First-principles data

## LaGaAl2O6 in P-1
HSE results
average bond length from Ga to its 7 closest atoms: 2.312 Å